DFT results

| Formula | Space group | System | Functional | Remark | Result |
|---|---|---|---|---|---|
| detachment of CH2CCH2 from surface-bound Ru(CH2CCH2), with both CH2CCH2 and Ru staying adsorbed, on Ru(0001) | - | - | rev-vdW-DF2 | this method puts whole depositions too far uphill | reaction energy (each species adsorbed separately) -0.06 eV |
| an intermediate of the gas-phase ligand exchange WOCl4 + Al(CH3)3 → WO(CH3)Cl3 + Al(CH3)2Cl | - | singlet, with both the old and the new bonds | ωB97X-D3(BJ) | - | Al-Cl distance (bond that the reaction forms) 2.29 Å; Al-Cl Mayer bond order (bond that the reaction forms) 0.54 |
| gaseous AlMe(OH2) | - | name: aqua(methyl)aluminium | r2SCAN-D4//ωB97X-D3(BJ) | not checked against measurements | vertical ionization energy 6.64 eV; adiabatic ionization energy 6.30 eV |
| gaseous VOCl3 | - | - | ωB97X-D3(BJ) | - | dipole moment 0.34 D |
| gas-phase ligand exchange MoH2Cp2 + AlCl3 → MoHCp2Cl + AlHCl2 | - | - | PBE0-D3(BJ)//ωB97X-D3(BJ) | not checked against measurements; the saddle lies below the separated products | activation enthalpy at 298 K (from separated reactants, singlet path) 18.5 kJ/mol |
| Al-doped HfO2/SiO2 on Si(001) | - | Si atom (bonded to 1 H at 1.48 Å and 3 Si at 2.33 to 2.38 Å; 0.6 Å into the Si from the Si/SiO2 interface at the channel's lower face) in a stack | hybrid DFT (HSE06) | one small model of the interface | intrinsic-atomic-orbital (IAO) charge of Si (ground state) 0.06 e |
| amorphous ZrO2 film on amorphous SiO2 | - | Zr atom (bonded to 7 O at 2.04 to 2.36 Å; 0.3 Å into the amorphous ZrO2 from the interface) in a stack | HSE06 ΔSCF | atoms' shifts narrowly missed their lab check; one small model of the interface | core-level Zr 3d binding-energy shift (relative to the mean line inside the amorphous ZrO2) 0.77 eV |
| rutile tin dioxide | #136 | Mo on the Sn site, q = +2, defect density 1×10²⁰ cm⁻³, without phonon-carrier scattering | PBEsol (partly with r2SCAN force constants) + T-matrix and Boltzmann transport | the same calculation in r2SCAN missed its lab check on dopants that give free carriers; the defect's scattering is probably a little low; the change in the bonds probably reaches beyond the atoms calculated | lattice thermal conductivity at 300 K (perpendicular to c) 24.0 W/(m K); lattice thermal conductivity at 300 K (along c) 34.3 W/(m K) |
| aqueous reaction with reactants H2O2 and SiH2(GeH3)2 and products H2O and SiH(OH)(GeH3)2 | - | pure water as a continuum only, non-dissociated solutes at 1 mol/L | DLPNO-CCSD(T)/CBS//B3LYP-D4 plus ωB97M-V/SMD solvation | checked against only a few measurements | Gibbs energy of reaction at 25 °C -413.0 kJ/mol |
| amorphous phase of In-Ga-Zn-O with 5:1:3 cation stoichiometry | - | In atom (neighbours O at 2.11, 2.14, 2.15, 2.21 and 2.48 Å; nearest metal Zn at 3.04 Å; 2.09 Å from the defect) at an O vacancy (charge +1; the missing O was bonded to 3 In and 1 Zn; nearest metals Zn at 1.8 Å, In at 2.1 Å, In at 2.2 Å, In at 2.8 Å and Zn at 3.0 Å) | DFT (r2SCAN) | not checked against measurements; a learned potential made the glass; it may ionize in a larger cell; this method's Ga and In couplings were 30 to 70% too small in two measured radicals; the isotropic part lacks core polarization; this form is never the stable one in HSE06 | isotropic ¹¹⁵In hyperfine coupling 1478 MHz; principal ¹¹⁵In hyperfine value (smallest in size) 1443 MHz; principal ¹¹⁵In hyperfine value (middle in size) 1446 MHz; principal ¹¹⁵In hyperfine value (largest in size) 1545 MHz |
| silicon (Si) | - | substitutional Ag dopant, charge -2, spin 1/2, about C1 symmetry, nucleus: Si with 4 Si at 2.36 to 2.37 Å, 7.64 Å from the atom with the most spin | DD-PBE0 on HSE06 geometries | - | net spin on the atom (in its Voronoi cell) 0.029 electrons |
| bare β-Si3N4(0001) | - | B atom (bonded to 3 Cl, and to N of the surface) of intact adsorbed BCl3, coverage 0.67 per nm² | r2SCAN+rVV10 | the surface is metastable, as it has a lower form; at best metastable, as a reacted form is lower | shortest bond length B-Cl 1.88 Å; longest bond length B-Cl 1.89 Å; bond length B-N (to the surface) 1.51 Å; height above the adsorbate-free surface's top heavy atom 1.4 Å |